formula, symmetry, system, functional, remark, net spin moment of the cell [μB], largest spin moment on one atom [μB]
Al3P2As, "P1, #1", "neutral Al self-interstitial, periodic cell with 24 atoms", PBE, doubtful, 0.097, 0.002